First-principles data

W2C (P-31m), Li migration by the vacancy mechanism, on W's site, paired with a vacancy of W, rich limits set by the pure elements or spontaneous vacancies, ignoring other compounds by r2SCAN (remark: this method missed its lab check; diffusion in real samples may be far faster) → activation energy of diffusion with equilibrium vacancies, W-rich 4.44 eV, activation energy of diffusion with equilibrium vacancies, C-rich 4.40 eV
TiSi (Pnma), Mn migration by the vacancy mechanism, on Ti's site, paired with a vacancy of Ti, axes b < c < a, rich limits set by the pure elements or spontaneous vacancies, ignoring other compounds by r2SCAN (remark: this method missed its lab check; diffusion in real samples may be far faster) → activation energy of diffusion with equilibrium vacancies, Ti-rich 6.36 eV, activation energy of diffusion with equilibrium vacancies, Si-rich 4.75 eV